DFT results

crystal	symmetry	case	functional	remark	result
α-quartz GeO2	-	fluorine–aluminum complex (F(O)–Al(Ge)), -1 charge state, S = 1/2, symmetry close to C1	DD-PBE0 on HSE06 geometries	this charge is never the stable one	total spin population on the Al atoms 0.00 electrons; total spin population on the F atoms 0.12 electrons; total spin population on the Ge atoms 0.52 electrons; total spin population on the O atoms 0.36 electrons
ZnInGaO4	#160	substitutional aluminum on the gallium site, ordered approximant, 1×10²⁶ neutral defects/m³	HSE06 (partly with r2SCAN force constants) + T-matrix and Boltzmann transport	the same calculation in r2SCAN missed its lab check; the real, disordered material conducts heat much less well	average rate of phonon scattering by defects at 1.5 THz 0.24 ns⁻¹
the aqueous reaction HF + H16Ge10 (SMILES [GeH2]1[GeH]2[GeH2][GeH]3[GeH2][GeH]1[GeH2][GeH]([GeH2]2)[GeH2]3) → H17FGe10 (SMILES [F][GeH]1[GeH2][GeH]2[GeH2][GeH]([GeH3])[GeH2][GeH]([GeH2]1)[GeH2]2)	-	undissociated molecules at 1 mol/L in pure water, no explicit solvent	r2SCAN-D4/SMD//B3LYP-D4	checked against only a few measurements; the continuum hydrates HF too weakly	ΔG at 25 °C 14.9 kJ/mol
(101) α-cristobalite SiO2 bearing 4.9 NH2 groups per nm²	-	etch step (*O)Si(OH)3 + H2O(g) → *OH + Si(OH)4(g) (H2O breaking the last Si-O back bond; once the site has reacted with 2 H2O), lateral cell size: 1.63 nm²	r2SCAN+rVV10	the surface is metastable, as it has a lower form	vacuum-referenced highest occupied eigenvalue of the slab prior to the step -6.04 eV; LUMO level of the slab before the etch step (E_vac = 0) -0.64 eV; change Δp in the outward component of the cell's electric dipole moment from the starting surface to the activated complex -0.41 e Å